Calculated properties

compound  symmetry  functional  result
Ni1 Np1 O6 Tb1  #163  r²SCAN+U  size of the spin moment μS per nickel atom with spin-orbit interaction, neglecting 4f moments 1.66 μ_B
K2 Pu1 Sm1 Te4  #10  r²SCAN+rVV10  size of the spin moment μS per plutonium atom with spin-orbit interaction, neglecting 4f moments 4.80 μ_B
I2 Nd1 Pu1 Sb1  #156  r²SCAN+rVV10  size of the spin moment μS per plutonium atom with spin-orbit interaction, neglecting 4f moments 5.02 μ_B; total spin moment without the 4f contribution (with SOC) 5.50 μB per formula unit
Ba2 O6 Re1 Tm1  #225  r2SCAN  size of the spin moment μS per rhenium atom with spin-orbit interaction, neglecting 4f moments 0.90 μ_B; total spin moment without the 4f contribution (with SOC) 1.93 μB per formula unit
Cr1 Er1 O6 Te1  #163  r²SCAN+U  size of the spin moment μS per chromium atom with spin-orbit interaction, neglecting 4f moments 2.42 μ_B
Np1 S8 Tl3 Tm3  #166  r²SCAN+rVV10  size of the spin moment μS per neptunium atom with spin-orbit interaction, neglecting 4f moments 2.80 μ_B
Cs3Sm3PuS8  R-3m  r²SCAN+rVV10  size of the spin moment μS per plutonium atom with spin-orbit interaction, neglecting 4f moments 3.85 μ_B; total spin moment without the 4f contribution (with SOC) 3.85 μB per formula unit
DyMnSn2  Pbam  r2SCAN  size of the spin moment μS per manganese atom with spin-orbit interaction, neglecting 4f moments 3.92 μ_B; total spin moment without the 4f contribution (with SOC) 3.75 μB per formula unit
Tm2MoSbO8  Cmmm  r²SCAN+U  size of the spin moment μS per molybdenum atom with spin-orbit interaction, neglecting 4f moments 0.52 μ_B
PrNpO4  R-3m  r2SCAN  size of the spin moment μS per neptunium atom with spin-orbit interaction, neglecting 4f moments 1.74 μ_B; total spin moment without the 4f contribution (with SOC) 1.89 μB per formula unit
O7 Os1 Pr3  #63  r2SCAN  size of the spin moment μS per osmium atom with spin-orbit interaction, neglecting 4f moments 1.29 μ_B
Mn3 Nd2 S12 Sb4  #2  r2SCAN  size of the spin moment μS per manganese atom with spin-orbit interaction, neglecting 4f moments 4.24 μ_B; total spin moment without the 4f contribution (with SOC) 0.07 μB per formula unit